First-principles data

[DD-r2SCANH+SOC] In₃AlAs₄ in R3m, no. 160: calculated band gap = 0.78 eV
[DFT (r2SCAN)] Zr₂AuAg in P4/mmm, no. 123: resistivity times mean free path, ρλ (in the basal plane) = 5.913 10⁻¹⁶ Ω m², resistivity times mean free path, ρλ (along c) = 8.759 10⁻¹⁶ Ω m²